Calculated properties

DFT (PBE) gives a (100)-oriented surface of MnP-type IrSi (Pnma) (film 11.1 angstroms in thickness) a density of states N(E) averaged over approximately E$_F$ ± 0.2 eV of 0.635 states/eV per atom.